DFT results

amorphous mixed oxide of indium, gallium and zinc in the atomic proportions 1:4:1, Ga atom (bonded to 4 O at 1.82 to 1.87 Å) (the lower in coupling of 2 such), defect-free, quenched sample 8
functional: r2SCAN with semicore states
remark: such values missed their lab check; a learned potential made the glass
⁷¹Ga quadrupolar coupling constant C_Q: -5.4 MHz

Ru (space group P6<sub>3</sub>/mmc, #194), ordered alloy with Co on 1 of 16 Ru sites, neutral Ru15Co cell of symmetry P-6m2
functional: RPBE
remark: may be of another magnetic state
mean lattice parameter ⟨a⟩ (host-cell basis): 2.724 Å
mean cell parameter c, normalised to the host cell: 4.291 Å

Ge (Fd-3m) with Ti on 0.781% of the Ge sites (3.4×10²⁰ cm⁻³), periodic array of neutral dopants, at the undoped r2SCAN lattice, no spin-orbit coupling, conduction band edge taken at L
functional: DFT (r2SCAN)
remark: not checked against measurements
scattering potential of the dopant for conduction electrons (product of cell volume and r.m.s. matrix element, wave vector change 0.96 Å⁻¹, 0.02 eV from the band edge): 88 eV Å³

a-SiO<sub>2</sub> surface at a free OH coverage of 1.4 per nm², one impact of a neutral 50 eV Ar atom, incident along the normal, aimed at a point 0.1 Å from the highest Si atom, on a line that passes 1.28 Å from O at the top and 1.96 Å from H 0.1 Å above the top, slab at 0 K
functional: r2SCAN molecular dynamics
remark: not checked against measurements; the slab is thin for this impact; one trajectory, not a mean; a learned potential made the glass
number of ruptured slab bonds left unhealed between the remaining atoms after relaxation: 4
number of bonds created between the surviving slab atoms after relaxation: 4